Computed values

Crystal & Case & Theory & Remark & Result \\
\hline
gas-phase reaction MoCl5 + Si(OOH)(OSiH3)3 → Mo(OOSi(OSiH3)3)Cl4 + HCl & second reactant: a molecular model of a hydroperoxide; surface modeled: silica & transition-state theory with Eckart tunneling on ωB97M-V//ωB97X-D3(BJ) & not checked against measurements; another of the model's groups binds in the highest saddle, which may lie too low & log₁₀ reaction probability per collision (100 °C, high-pressure limit) -8.6; log₁₀ reaction probability per collision (200 °C, high-pressure limit) -8.5; log₁₀ reaction probability per collision (300 °C, high-pressure limit) -8.4; log₁₀ reaction probability per collision (400 °C, high-pressure limit) -8.2 \\
amorphous Al2O3 with 7.2×10¹⁴ OH/cm² & reaction [C4H9O3P]H* + Mo(NtBu)2(NMe2)2 → [C4H9O3P]Mo(NtBu)2(NMe2)* + HNMe2 (Mo(NtBu)2(NMe2)2 = bis(tert-butylimido)bis(dimethylamido)molybdenum) at a full inhibitor layer of butylphosphonic acid (bound by BuPO3H2 + OH* → PC4H10O3* + H2O; 5.4 per nm²), 1.11 nm² cell, gas at 10 Pa & transition-state theory on HSE06-D3(BJ)//r2SCAN+rVV10 & not checked against measurements; one patch of a glass that a learned potential made; the reference layer relaxed to a lower form; the slab has a lower form; with estimated vibrations & log10 of the fraction of impinging molecules that react at 250 °C -13.0 \\
amorphous MoO3 with an OH density of 4.1 nm⁻², as a model of native Mo oxide & reaction O-H* + Hf(NMe2)4 → O-Hf(NMe2)3* + HNMe2 (Hf(NMe2)4 = tetrakis(dimethylamido)hafnium), 1.46 nm² cell, gas at 10 Pa & transition-state theory on r2SCAN+rVV10 & this method missed its lab check on sticking probabilities; an upper limit; no saddle was found; one patch of a glass that a learned potential made; the path was followed in a higher electronic state & log10 of the fraction of impinging molecules that react at 250 °C 0.0 \\
gas-phase oxidative addition Ru(C2H5)Cp(CO) + Si2H6 → Ru(C2H5)(SiH3)2Cp(CO) & - & transition-state theory with Eckart tunneling on ωB97M-V//ωB97X-D3(BJ) & this method missed its lab check on rates; may be far slower at low pressure & log₁₀ reaction probability per collision (100 °C, high-pressure limit) -12.0; log₁₀ reaction probability per collision (200 °C, high-pressure limit) -10.6; log₁₀ reaction probability per collision (300 °C, high-pressure limit) -9.7; log₁₀ reaction probability per collision (400 °C, high-pressure limit) -9.0 \\
AlN(0001), with NH2 on three in four of the top Al atoms and NH3 on the rest, carrying the product of N-H* + RuO4 → N-RuO3(OH)* & reaction RuO3(OH)* + H2 → (RuO3(OH)·H2)* (with its H-H bond parted), 1.00 nm² cell, gas at 10 Pa & transition-state theory on HSE06-D3(BJ)//r2SCAN+rVV10 & not checked against measurements; a higher saddle may lie on the way; the polar slab has an unscreened field; the reference surface relaxed to a lower form; the surface rearranged as it relaxed & log10 of the fraction of impinging molecules that react at 250 °C -6.3 \\
gas-phase reaction WF6 + HOSiH2OSiH2OH → W(OSiH2OSiH2OH)F5 + HF & path: proton relay through the neighboring OH; second reactant: a molecular model of a pair of neighbouring silanols; surface modeled: silica & transition-state theory with Eckart tunneling on ωB97M-V//ωB97X-D3(BJ) & not checked against measurements; the direct proton transfer may be lower & log₁₀ reaction probability per collision (100 °C, high-pressure limit) -14.5; log₁₀ reaction probability per collision (200 °C, high-pressure limit) -13.1; log₁₀ reaction probability per collision (300 °C, high-pressure limit) -12.1; log₁₀ reaction probability per collision (400 °C, high-pressure limit) -11.4 \\
gas-phase abstraction Ru(PhEt)(chd) + H → Ru(cyclo[C(CH2CH2)CHCHCHCHCH])(chd) + H2 & PhEt: ethylbenzene, chd: 1,3-cyclohexadiene & transition-state theory with Eckart tunneling on ωB97M-V//ωB97X-D3(BJ) & not checked against measurements & log₁₀ reaction probability per collision (100 °C, high-pressure limit) -7.6; log₁₀ reaction probability per collision (200 °C, high-pressure limit) -6.6; log₁₀ reaction probability per collision (300 °C, high-pressure limit) -5.8; log₁₀ reaction probability per collision (400 °C, high-pressure limit) -5.3 \\
gas-phase addition of HI to MoO2I2 to form MoO(OH)I3 & - & transition-state theory with Eckart tunneling on ωB97M-V//ωB97X-D3(BJ) & not checked against measurements; part of the path wasn't followed, so the barrier may be higher; may be far slower at low pressure & log₁₀ reaction probability per collision (100 °C, high-pressure limit) -13.0; log₁₀ reaction probability per collision (200 °C, high-pressure limit) -11.3; log₁₀ reaction probability per collision (300 °C, high-pressure limit) -10.1; log₁₀ reaction probability per collision (400 °C, high-pressure limit) -9.3 \\
homogeneous gas-phase protolytic reaction between SiHCl3 and HCl producing SiCl4 and H2 & - & transition-state theory with Eckart tunneling on ωB97M-V//ωB97X-D3(BJ) & this method missed its lab check on rates & log₁₀ reaction probability per collision (100 °C, high-pressure limit) -28.6; log₁₀ reaction probability per collision (200 °C, high-pressure limit) -23.4; log₁₀ reaction probability per collision (300 °C, high-pressure limit) -20.0; log₁₀ reaction probability per collision (400 °C, high-pressure limit) -17.5 \\
gas-phase reaction between SiCl4 and SiH2 yielding the insertion product SiH2ClSiCl3 & - & transition-state theory with Eckart tunneling on ωB97M-V//ωB97X-D3(BJ) & this method missed its lab check on rates; overstated, as the saddle lies below the reactants; may be far slower at low pressure & log₁₀ reaction probability per collision (100 °C, high-pressure limit) -3.9; log₁₀ reaction probability per collision (200 °C, high-pressure limit) -3.9; log₁₀ reaction probability per collision (300 °C, high-pressure limit) -3.9; log₁₀ reaction probability per collision (400 °C, high-pressure limit) -3.9 \\
amorphous TiO2 with 4.1 OH per nm² & reaction O-H* + Ti(NMe2)4 → O-Ti(NMe2)3* + HNMe2 (Ti(NMe2)4 = tetrakis(dimethylamido)titanium), 1.46 nm² cell, gas at 10 Pa & transition-state theory on ωB97M-V//r2SCAN+rVV10 & r2SCAN+rVV10 missed its lab check on sticking probabilities; an upper limit; no saddle was found; one patch of a glass that a learned potential made & log10 of the fraction of impinging molecules that react at 250 °C 0.0 \\
clean (110) facet of W & reaction Mo(CO)6 → Mo(CO)5* + CO* at a full inhibitor layer of aniline (bound by aniline → C6H6N* + ½ H2; 2.0 per nm²), 1.48 nm² cell, gas at 10 Pa & transition-state theory on r2SCAN+rVV10 & not checked against measurements; an upper limit; with estimated vibrations & log10 of the fraction of impinging molecules that react at 250 °C 0.0 \\